r2SCAN+rVV10 gives TcIn (space group P4/nmm, no. 129) a magnetic moment of 0.00 μ_B/atom.

r2SCAN+rVV10 predicts that LiZr2Sb3 (space group P-4m2, no. 115) has a magnetic moment of 0.00 μ_B/atom.

r2SCAN+rVV10 gives InS (space group P63/mmc) a magnetic moment of 0.00 μ_B/atom.

r2SCAN+rVV10 gives Th3C2O (space group Immm) a magnetic moment of 0.00 μ_B/atom.

r2SCAN+rVV10 predicts that LaIrAs (space group I41md, no. 109) has a magnetic moment of 0.00 μ_B/atom.

r²SCAN gives YCoC2 (space group Amm2, no. 38) a magnetic moment of 0.00 μ_B/atom.

r²SCAN gives D019 Mn3Sn a magnetic moment of 0.00 μ_B/atom.

r2SCAN+rVV10 gives InGaS3 (space group P61, no. 169) a magnetic moment of 0.00 μ_B/atom.

r2SCANh gives rutile SnO2 a magnetic moment of 0.00 μ_B/atom.

r²SCAN predicts that Y4Si3Se (space group I4/mmm) has a magnetic moment of 0.00 μ_B/atom.

r2SCAN+rVV10 predicts that W2O3I4 (space group C2/m, no. 12) (remark: the magnetic order is undecided) has a magnetic moment of 0.04 μ_B/atom.

r2SCAN+rVV10 gives PbSe3 (space group P21/m, no. 11) a magnetic moment of 0.00 μ_B/atom.

DFT-LDA gives Y2RuGe2 (space group C2/m, no. 12) a magnetic moment of 0.00 μ_B/atom.

r2SCAN+rVV10 predicts that PtTh3Te2 (space group P4/mmm, no. 123) (remark: the magnetic order is undecided) has a magnetic moment of 0.00 μ_B/atom.

r²SCAN gives AlSiSe3 (space group R-3, no. 148) a magnetic moment of 0.00 μ_B/atom.

HSE predicts that CuZn2GaSe4 (space group I-4, no. 82) has a magnetic moment of 0.00 μ_B/atom.